First-principles data

formula; symmetry; theory; calculated minimum direct energy gap [eV]
MoAl₆O₁₂; R3̄; DFT (LDA); 2.463
GeH2ClI; Pna21; HSE06+D3; 4.732